Simulation summary

According to DFT-r2SCAN, hexagonal SiC (4H, P6₃mc) with 1.3×10²¹ Bi atoms/cm³ occupying 2.78% of the C positions (periodic supercell, dopant charge state q = 0, h site next to 4 Si, undoped r2SCAN cell parameters, site point group 3m, SOC not included) (remark: the same calculation in HSE06 missed its lab check; another form is close in energy, and other methods may prefer it) has a c-axis optical effective mass of the undoped host at the same electron density in the rigid-band approximation of 0.694 m_e and an optical effective mass perpendicular to the c axis (undoped host, rigid bands, same electron concentration) of 0.376 m_e.

At the HSE06 on r2SCAN geometries level, hexagonal SiC (4H, P6₃mc) with 3.0×10²¹ P atoms/cm³ occupying 6.25% of the Si positions (uncharged dopants in a regular array, each on a quasi-cubic site next to 4 carbon atoms, r2SCAN lattice as before doping, 3m symmetry at the dopant, SOC ignored) (remark: this method missed its lab check; another form is close in energy, and other methods may prefer it) shows a c-axis optical effective mass of the undoped host at the same electron density in the rigid-band approximation of 1.37 m_e and an optical effective mass perpendicular to the c axis (undoped host, rigid bands, same electron concentration) of 0.377 m_e.

At the TASK on r2SCAN geometries level, GaN (P63mc) with Si on 2.08% of the Ga sites (9.2×10²⁰ cm⁻³) (periodic array of neutral dopants, at the undoped r2SCAN lattice, no spin-orbit coupling) (remark: the same calculation in HSE06 missed its lab check) shows a c-axis optical effective mass of the undoped host at the same electron density in the rigid-band approximation of 0.374 m_e and an optical effective mass perpendicular to the c axis (undoped host, rigid bands, same electron concentration) of 0.425 m_e.

At the LAK on r2SCAN+rVV10 geometries level, hexagonal 2H-MoS$_2$ (P63/mmc) with Mo sites 2% occupied by Ta (3.7×10²⁰ dopants/cm³) (bulk layered structure, periodically repeated neutral impurities, r2SCAN+rVV10 lattice of the pure host, spin-orbit coupling not included) (remark: the same calculation in HSE06 missed its lab check) shows a m$_{opt}$,c of the pristine host under rigid-band hole doping to the same carrier concentration of 0.886 m_e and an optical (conductivity) effective mass of holes normal to the c axis (undoped host, RBA, same carrier density) of 0.736 m_e.

At the TASK on r2SCAN+rVV10 geometries level, 2H-WS2 (P63/mmc) with Nb on 12.5% of the W sites (2.3×10²¹ cm⁻³) (bulk layered crystal, periodic array of neutral dopants, at the undoped r2SCAN+rVV10 lattice, no spin-orbit coupling) (remark: the same calculation in HSE06 missed its lab check) shows a m$_{opt}$,c of the pristine host under rigid-band hole doping to the same carrier concentration of 1.17 m_e and an optical (conductivity) effective mass of holes normal to the c axis (undoped host, RBA, same carrier density) of 0.724 m_e.

At the TASK on r2SCAN geometries level, P-4m2 Si$_3$Ge containing P_Si substitutional defects at 7.5×10²⁰ cm⁻³ (2.08% of all Si sites) (ordered alloy, periodic array of neutral dopants, site beside 4 Si, at the undoped r2SCAN lattice, site symmetry -42m, no spin-orbit coupling) (remark: the same calculation in HSE06 missed its lab check; another form is close in energy, and other methods may prefer it) shows a c-axis optical effective mass of the undoped host at the same electron density in the rigid-band approximation of 0.404 m_e and an optical effective mass perpendicular to the c axis (undoped host, rigid bands, same electron concentration) of 0.450 m_e.

At the TASK on r2SCAN geometries level, ZnO (P63mc) at a doping level of 2.6×10²¹ cm⁻³ (6.25% substitution of Zn by Nb) (without spin-orbit coupling, periodic arrangement of neutral dopant atoms, undoped bulk r2SCAN cell dimensions) (remark: the same calculation in HSE06 missed its lab check) shows a c-axis optical effective mass of the undoped host at the same electron density in the rigid-band approximation of 0.545 m_e and an optical effective mass perpendicular to the c axis (undoped host, rigid bands, same electron concentration) of 0.567 m_e.

At the LAK on r2SCAN geometries level, heavily Al-doped Si$_3$Ge (P-4m2) with 3.12% substitution on the Ge sublattice (3.8×10²⁰ cm⁻³) (ordered alloy, neutral dopants in a periodic supercell, undoped r2SCAN lattice parameters, without SOC) (remark: the same calculation in HSE06 missed its lab check) shows a m$_{opt}$,c of the pristine host under rigid-band hole doping to the same carrier concentration of 0.338 m_e and an optical (conductivity) effective mass of holes normal to the c axis (undoped host, RBA, same carrier density) of 0.341 m_e.

At the LAK on r2SCAN geometries level, heavily Sb-doped Si$_3$Ge (P-4m2) with 2.08% substitution on the Si sublattice (7.5×10²⁰ cm⁻³) (ordered alloy, periodic array of neutral dopants, site beside 2 Si and 2 Ge, at the undoped r2SCAN lattice, site symmetry mm2, no spin-orbit coupling) (remark: the same calculation in HSE06 missed its lab check; another form is close in energy, and other methods may prefer it) shows a c-axis optical effective mass of the undoped host at the same electron density in the rigid-band approximation of 0.439 m_e and an optical effective mass perpendicular to the c axis (undoped host, rigid bands, same electron concentration) of 0.465 m_e.

According to LAK on r2SCAN geometries, ZnO (P63mc) at a doping level of 1.2×10²¹ cm⁻³ (2.78% substitution of Zn by Hf) (without spin-orbit coupling, periodic arrangement of neutral dopant atoms, undoped bulk r2SCAN cell dimensions) (remark: the same calculation in HSE06 missed its lab check) has a c-axis optical effective mass of the undoped host at the same electron density in the rigid-band approximation of 0.549 m_e and an optical effective mass perpendicular to the c axis (undoped host, rigid bands, same electron concentration) of 0.567 m_e.

At the DFT-r2SCAN level, R3m InGaZnO$_4$ with 11.1% of the Ga atoms replaced by Ta (1.4×10²¹ cm⁻³) (layered Ga/Zn ordering, periodically repeated neutral impurities, r2SCAN lattice of the pure host crystal, spin-orbit coupling not included) (remark: the same calculation in HSE06 missed its lab check) shows a c-axis optical effective mass of the undoped host at the same electron density in the rigid-band approximation of 1.01 m_e and an optical effective mass perpendicular to the c axis (undoped host, rigid bands, same electron concentration) of 0.540 m_e.

At the TASK on r2SCAN geometries level, ZnO (P63mc) at a doping level of 1.2×10²¹ cm⁻³ (2.78% substitution of Zn by Sb) (ordered doping, neutral 3m-symmetry centers, lattice parameters constrained to undoped r2SCAN values, excluding spin-orbit coupling) (remark: the same calculation in HSE06 missed its lab check; another form is close in energy, and other methods may prefer it) shows a c-axis optical effective mass of the undoped host at the same electron density in the rigid-band approximation of 0.447 m_e and an optical effective mass perpendicular to the c axis (undoped host, rigid bands, same electron concentration) of 0.467 m_e.

At the LAK on r2SCAN geometries level, R3m InGaZnO$_4$ with 25% of the In atoms replaced by Zr (3.1×10²¹ cm⁻³) (layered Ga/Zn ordering, periodically repeated neutral impurities, r2SCAN lattice of the pure host crystal, spin-orbit coupling not included) (remark: the same calculation in HSE06 missed its lab check) shows a c-axis optical effective mass of the undoped host at the same electron density in the rigid-band approximation of 0.960 m_e and an optical effective mass perpendicular to the c axis (undoped host, rigid bands, same electron concentration) of 0.555 m_e.

According to TASK on r2SCAN+rVV10 geometries, 2H-WS$_2$:Ta (P63/mmc, 12.5% W-site substitution, [Ta] = 2.3×10²¹ cm⁻³) (bulk layered structure, periodically repeated neutral impurities, r2SCAN+rVV10 lattice of the pure host, spin-orbit coupling not included) (remark: the same calculation in HSE06 missed its lab check) has a m$_{opt}$,c of the pristine host under rigid-band hole doping to the same carrier concentration of 1.17 m_e and an optical (conductivity) effective mass of holes normal to the c axis (undoped host, RBA, same carrier density) of 0.724 m_e.

At the DFT-r2SCAN level, GaN (space group P6_3mc) doped with 6.1×10²⁰ cm⁻³ of Zn replacing 1.39% of the Ga atoms (without spin-orbit coupling, periodic arrangement of neutral dopant atoms, undoped bulk r2SCAN cell dimensions) (remark: the same calculation in HSE06 missed its lab check) shows a m$_{opt}$,c of the pristine host under rigid-band hole doping to the same carrier concentration of 1.53 m_e and an optical (conductivity) effective mass of holes normal to the c axis (undoped host, RBA, same carrier density) of 1.45 m_e.

At the LAK on r2SCAN+rVV10 geometries level, 2H-WSe$_2$:Nb (P63/mmc, 12.5% W-site substitution, [Nb] = 2.0×10²¹ cm⁻³) (bulk layered structure, periodically repeated neutral impurities, r2SCAN+rVV10 lattice of the pure host, spin-orbit coupling not included) (remark: the same calculation in HSE06 missed its lab check) shows a m$_{opt}$,c of the pristine host under rigid-band hole doping to the same carrier concentration of 1.44 m_e and an optical (conductivity) effective mass of holes normal to the c axis (undoped host, RBA, same carrier density) of 0.738 m_e.

According to DFT-r2SCAN, R3m InGaZnO$_4$ with 25% of the Zn atoms replaced by Ta (3.1×10²¹ cm⁻³) (crystalline, Ga and Zn in distinct layers, ordered neutral dopants, lattice constants fixed at pristine r2SCAN values, dopant site symmetry m, SOC neglected) (remark: the same calculation in HSE06 missed its lab check; another form is close in energy, and other methods may prefer it) has a c-axis optical effective mass of the undoped host at the same electron density in the rigid-band approximation of 1.07 m_e and an optical effective mass perpendicular to the c axis (undoped host, rigid bands, same electron concentration) of 0.707 m_e.

According to LAK on r2SCAN geometries, InGaZnO4 (R3m) with Nb on 11.1% of the In sites (1.4×10²¹ cm⁻³) (crystal with Ga and Zn in separate layers, periodic array of neutral dopants, at the undoped r2SCAN lattice, site symmetry m, no spin-orbit coupling) (remark: the same calculation in HSE06 missed its lab check; another form is close in energy, and other methods may prefer it) has a c-axis optical effective mass of the undoped host at the same electron density in the rigid-band approximation of 0.518 m_e and an optical effective mass perpendicular to the c axis (undoped host, rigid bands, same electron concentration) of 0.444 m_e.

At the HSE06 on r2SCAN geometries level, R3m InGaZnO$_4$ with 25% of the In atoms replaced by W (3.1×10²¹ cm⁻³) (layered Ga/Zn ordering, periodically repeated neutral impurities, r2SCAN lattice of the pure host crystal, spin-orbit coupling not included) (remark: this method missed its lab check; dopant states pin the Fermi level, so the carrier count is an estimate) shows a c-axis optical effective mass of the undoped host at the same electron density in the rigid-band approximation of 0.275 m_e and an optical effective mass perpendicular to the c axis (undoped host, rigid bands, same electron concentration) of 0.274 m_e.

According to HSE06 on r2SCAN geometries, InGaZnO4 (R3m) with Ge on 11.1% of the Zn sites (1.4×10²¹ cm⁻³) (crystal with Ga and Zn in separate layers, periodic array of neutral dopants, at the undoped r2SCAN lattice, no spin-orbit coupling) (remark: this method missed its lab check) has a c-axis optical effective mass of the undoped host at the same electron density in the rigid-band approximation of 1.05 m_e and an optical effective mass perpendicular to the c axis (undoped host, rigid bands, same electron concentration) of 0.514 m_e.

According to TASK on r2SCAN geometries, InGaZnO4 (R3m) with F on 6.25% of the O sites (3.1×10²¹ cm⁻³) (crystal with Ga and Zn in separate layers, periodic array of neutral dopants, site beside 1 Ga and 3 Zn, at the undoped r2SCAN lattice, site symmetry 3m, no spin-orbit coupling) (remark: the same calculation in HSE06 missed its lab check; another form is close in energy, and other methods may prefer it) has a c-axis optical effective mass of the undoped host at the same electron density in the rigid-band approximation of 1.07 m_e and an optical effective mass perpendicular to the c axis (undoped host, rigid bands, same electron concentration) of 0.549 m_e.

According to LAK on r2SCAN geometries, heavily Sb-doped Si$_3$Ge (P-4m2) with 6.25% substitution on the Ge sublattice (7.5×10²⁰ cm⁻³) (ordered alloy, neutral dopants in a periodic supercell, undoped r2SCAN lattice parameters, without SOC) (remark: the same calculation in HSE06 missed its lab check) has a c-axis optical effective mass of the undoped host at the same electron density in the rigid-band approximation of 0.439 m_e and an optical effective mass perpendicular to the c axis (undoped host, rigid bands, same electron concentration) of 0.465 m_e.

At the DFT-r2SCAN level, 4H-SiC (P63mc) with B on 2.08% of the C sites (1.0×10²¹ cm⁻³) (periodic array of neutral dopants, site beside 4 Si (quasi-cubic), at the undoped r2SCAN lattice, site symmetry 3m, no spin-orbit coupling) (remark: the same calculation in HSE06 missed its lab check; another form is close in energy, and other methods may prefer it) shows a m$_{opt}$,c of the pristine host under rigid-band hole doping to the same carrier concentration of 1.02 m_e and an optical (conductivity) effective mass of holes normal to the c axis (undoped host, RBA, same carrier density) of 1.11 m_e.

At the TASK on r2SCAN geometries level, InGaZnO4 (R3m) with Ti on 4% of the Ga sites (4.9×10²⁰ cm⁻³) (crystal with Ga and Zn in separate layers, periodic array of neutral dopants, at the undoped r2SCAN lattice, no spin-orbit coupling) (remark: the same calculation in HSE06 missed its lab check) shows a c-axis optical effective mass of the undoped host at the same electron density in the rigid-band approximation of 0.376 m_e and an optical effective mass perpendicular to the c axis (undoped host, rigid bands, same electron concentration) of 0.366 m_e.

At the TASK on r2SCAN geometries level, InGaZnO4 (R3m) with Ta on 6.25% of the Ga sites (7.7×10²⁰ cm⁻³) (crystal with Ga and Zn in separate layers, periodic array of neutral dopants, at the undoped r2SCAN lattice, no spin-orbit coupling) (remark: the same calculation in HSE06 missed its lab check) shows a c-axis optical effective mass of the undoped host at the same electron density in the rigid-band approximation of 0.655 m_e and an optical effective mass perpendicular to the c axis (undoped host, rigid bands, same electron concentration) of 0.456 m_e.

At the HSE06 on r2SCAN geometries level, SnO2 (P42/mnm) with Br on 3.12% of the O sites (1.7×10²¹ cm⁻³) (periodic array of neutral dopants, at the undoped r2SCAN lattice, site symmetry m, no spin-orbit coupling) (remark: this method missed its lab check; another form is close in energy, and other methods may prefer it) shows a c-axis optical effective mass of the undoped host at the same electron density in the rigid-band approximation of 0.376 m_e and an optical effective mass perpendicular to the c axis (undoped host, rigid bands, same electron concentration) of 0.463 m_e.

According to r2SCAN on r2SCAN+rVV10 geometries, hexagonal 2H-MoSe$_2$ (P63/mmc) with Mo sites 3.12% occupied by Nb (5.0×10²⁰ dopants/cm³) (bulk layered structure, periodically repeated neutral impurities, r2SCAN+rVV10 lattice of the pure host, spin-orbit coupling not included) (remark: the same calculation in HSE06 missed its lab check) has a m$_{opt}$,c of the pristine host under rigid-band hole doping to the same carrier concentration of 1.41 m_e and an optical (conductivity) effective mass of holes normal to the c axis (undoped host, RBA, same carrier density) of 0.870 m_e.

At the HSE06 on r2SCAN geometries level, ZnO (P63mc) at a doping level of 1.2×10²¹ cm⁻³ (2.78% substitution of Zn by Mo) (ordered doping, neutral 3m-symmetry centers, lattice parameters constrained to undoped r2SCAN values, excluding spin-orbit coupling) (remark: this method missed its lab check) shows a c-axis optical effective mass of the undoped host at the same electron density in the rigid-band approximation of 0.520 m_e and an optical effective mass perpendicular to the c axis (undoped host, rigid bands, same electron concentration) of 0.540 m_e.

At the TASK on r2SCAN geometries level, R3m InGaZnO$_4$ with 25% of the Zn atoms replaced by Zr (3.1×10²¹ cm⁻³) (layered Ga/Zn ordering, periodically repeated neutral impurities, r2SCAN lattice of the pure host crystal, spin-orbit coupling not included) (remark: the same calculation in HSE06 missed its lab check) shows a c-axis optical effective mass of the undoped host at the same electron density in the rigid-band approximation of 1.10 m_e and an optical effective mass perpendicular to the c axis (undoped host, rigid bands, same electron concentration) of 0.684 m_e.

According to HSE06 on r2SCAN geometries, Si$_3$Ge in the P-4m2 structure with 4.17% B occupancy of the Si sublattice (1.5×10²¹ cm⁻³) (ordered alloy, periodic array of neutral dopants, site beside 4 Si, at the undoped r2SCAN lattice, site symmetry -42m, no spin-orbit coupling) (remark: this method missed its lab check; another form is close in energy, and other methods may prefer it) has a m$_{opt}$,c of the pristine host under rigid-band hole doping to the same carrier concentration of 0.374 m_e and an optical (conductivity) effective mass of holes normal to the c axis (undoped host, RBA, same carrier density) of 0.375 m_e.

According to TASK on r2SCAN geometries, GaN (P63mc) with Sn on 1.39% of the Ga sites (6.1×10²⁰ cm⁻³) (periodic array of neutral dopants, at the undoped r2SCAN lattice, no spin-orbit coupling) (remark: the same calculation in HSE06 missed its lab check) has a c-axis optical effective mass of the undoped host at the same electron density in the rigid-band approximation of 0.333 m_e and an optical effective mass perpendicular to the c axis (undoped host, rigid bands, same electron concentration) of 0.379 m_e.

At the TASK on r2SCAN geometries level, ZnO (P63mc) with Zr on 1.39% of the Zn sites (5.9×10²⁰ cm⁻³) (periodic array of neutral dopants, at the undoped r2SCAN lattice, no spin-orbit coupling) (remark: the same calculation in HSE06 missed its lab check) shows a c-axis optical effective mass of the undoped host at the same electron density in the rigid-band approximation of 0.447 m_e and an optical effective mass perpendicular to the c axis (undoped host, rigid bands, same electron concentration) of 0.467 m_e.